According to PBEsol, tetragonal Cd₅TiSc₄ in P4/mmm (+1% biaxial strain in the (110) plane) has a unit cell dimension a of 3.458 Å, a c of 17.40 Å, a mass density of 6.304 g/cm3, a mean NN distance of 2.972 Å, a min. Cd–1NN distance of 2.890 Å and a longest center-to-vertex distance in the Cd coordination polyhedron of 3.550 Å.

According to PBEsol, tetragonal Al₂CoIr₂FeZr₂ in P-4m2 (+1% uniaxial strain along [001]) has a unit cell dimension a of 4.338 Å, a c of 6.234 Å, a mass density of 10.41 g/cm3, a mean NN distance of 2.670 Å, a min. Fe–1NN distance of 2.669 Å and a longest center-to-vertex distance in the Fe coordination polyhedron of 2.670 Å.

At the PBEsol level, Fe2WCSn in P4/mmm (+2% biaxial strain in the (001) plane) shows a unit cell dimension a of 4.007 Å, a c of 4.073 Å, a mass density of 10.83 g/cm3, a mean NN distance of 2.176 Å, a min. C–1NN distance of 2.003 Å and a longest center-to-vertex distance in the C coordination polyhedron of 2.036 Å.

According to HSE06, rhombohedral BiOsCa₂O₆ in R-3 has a unit cell dimension a of 5.855 Å, a mass density of 6.940 g/cm3, a mean NN distance of 2.079 Å, a min. O–1NN distance of 1.973 Å and a longest center-to-vertex distance in the O coordination polyhedron of 1.973 Å.